Task: estimate the GGA-PBEsol result for Nb<sub>2</sub>LiNaO<sub>6</sub> (R3) (under biaxial strain of +2.4% in the (0001) plane).
Answer: calculated band gap E<sub>g</sub> 3.03 eV

Q: What does GFN1-xTB (tight binding) give for Ga<sub>2</sub>AlP<sub>2</sub>As (Imm2)?
A: The Hill shear modulus is 35.64 GPa and the Hill-averaged Young's modulus is 90.28 GPa.

Q: What does PBE+D3(BJ) give for NbZrHfS<sub>6</sub> (P3m1) (+2.4% biaxial strain in (0001), no Poisson relaxation)?
A: The nearest-neighbor distance averaged over all atoms is 2.538 Å, the min. S–1NN distance is 2.525 Å and the largest S–ligand distance in the first coordination shell is 2.553 Å.

Q: What does GGA-PBE give for a nanosheet of WS<sub>2</sub>?
A: The work function φ is 4.95 eV.

Task: estimate the GGA-PBE result for TiSiC<sub>2</sub> (P3m1).
Answer: c<sub>13</sub> 102.0 GPa, c<sub>33</sub> 351.6 GPa, c<sub>44</sub> 48.01 GPa, VRH Poisson's ratio 0.303, v<sub>L</sub> (polycrystal) 9.104 km s⁻¹ and transverse elastic wave velocity in the polycrystal 4.835 km s⁻¹

Q: What does revPBE give for FeNiO2 (C2/m)?
A: The mean atomic volume is 9.8 Å³/atom.

Task: estimate the GGA-PBEsol result for a nanosheet of SnSSe.
Answer: calculated band gap E<sub>g</sub> 0.90 eV

Q: What does LDA give for TiZrC2 (P4/mmm) (on the lattice of TiTaC2)?
A: The mean density of states in a window of roughly ±0.2 eV centred on E<sub>F</sub> is 0.153 states/eV per atom and the ⟨v<sub>F</sub>⟩ is 5.018 10⁵ m/s.

Q: What does r²SCAN give for TiNbSr<sub>2</sub>O<sub>6</sub> (P4/mmm) (pressurized to 16 GPa)?
A: The calculated band gap E<sub>g</sub> is 0.00 eV.

Task: estimate the GGA-PBE result for RuTiSr<sub>2</sub>O<sub>6</sub> (I4/m) (+3% uniaxial deformation along [001], cell otherwise fixed).
Answer: total magnetic moment per atom 0.20 μB per atom

Task: estimate the rev-vdW-DF2 result for Al<sub>2</sub>In<sub>5</sub>N<sub>5</sub>Sb<sub>2</sub> (R3m).
Answer: calculated band gap E<sub>g</sub> 0.00 eV

Q: What does GGA-PBEsol give for Al (-2% strain applied along the [111] axis)?
A: The lattice parameter a is 4.004 Å, the crystallographic density D<sub>x</sub> is 2.792 g/cm3, the nearest-neighbor distance averaged over all atoms is 2.807 Å, the min. Al–1NN distance is 2.807 Å, the largest Al–ligand distance in the first coordination shell is 2.856 Å and the mean lateral strain ε<sub>lat</sub> is 0.606 %.
As measured, unstrained Al (Fm-3m) has a density of 2.7 g/cm³ (cast). As measured, unstrained Al (fcc, Fm-3m) has a = 4.05 Å (298 K, X-ray diffraction).

Q: What does SevenNet-l3i5 (machine-learned potential) give for a nanosheet of Ge₂SbAlS₅ (in-plane εxx = εyy = +1.6%)?
A: The energy difference ΔE with respect to the unstrained lattice is 2.316 meV atom⁻¹ and the average in-plane stress (tensile positive) is 1.795 N/m.

Q: What does GGA-PBE give for HfCaH<sub>6</sub> (R-3m)?
A: The mean atomic volume is 7.6 Å³/atom.

Q: What does GGA-PBE give for Cu4Mg4AsP3 (P-43m)?
A: The E<sub>f</sub> is -0.36 eV atom⁻¹.

Task: estimate the GGA-PBEsol result for Mg<sub>3</sub>P<sub>2</sub> (P-3m1) (under biaxial strain of +1% in the (0001) plane).
Answer: ε<sub>⊥</sub> (normal to the (0001) plane) -0.645 %

Q: What does GGA-PBE give for PbSiO3 (Pm-3m) (+1.6% biaxial strain in the (111) plane, other dimensions held)?
A: The electron effective mass is 0.26 m_0.

Task: estimate the GGA-PBE result for NbTaLiNaO<sub>6</sub> (R3) (-0.5% strain applied along the [1-100] axis).
Answer: mean lateral strain ε<sub>lat</sub> 0.117 %

Q: What does revPBE give for GaSc<sub>5</sub>N<sub>6</sub> (P3m1) (lattice fixed to that of In<sub>5</sub>GaN<sub>6</sub>)?
A: The calculated band gap E<sub>g</sub> is 2.28 eV.

Q: What does GGA-PBE give for hexagonal MgCsCl<sub>3</sub> (P6<sub>3</sub>/mmc) (under biaxial strain of -0.5% in the (0001) plane) (remark: without LO-TO splitting)?
A: The highest optical phonon frequency at Γ is 362 cm^-1.

Task: estimate the GLLB-SC result for ordered Ge<sub>0.25</sub>Si<sub>0.75</sub> (P3m1) (under biaxial strain of -1.2% in the (0001) plane).
Answer: electron effective mass 0.28 m_0

Task: estimate the PBE+D3(BJ) result for Al<sub>2</sub>B<sub>4</sub>N<sub>3</sub>P<sub>3</sub> (Cm) (under biaxial strain of -1% in the (001) plane).
Answer: mean atomic volume 12.5 Å³/atom

Q: What does GGA-PBE give for zinc-blende Si<sub>0.5</sub>Ge<sub>0.5</sub> (under biaxial strain of +1.2% in the (110) plane)?
A: The mean atomic volume is 22.5 Å³/atom.

Q: What does GGA-PBEsol give for AlTa<sub>8</sub>HfC<sub>6</sub> (P-6m2)?
A: The calculated band gap E<sub>g</sub> is 0.00 eV.